Fe2Co3Ir7 in Cmmm / AM05 (remark: doubtful: it includes the strain energy of another functional's geometry) / energy of mixing from Fe5Ir7 and Co5Ir7 in the Cmmm structure: -13.24 meV/atom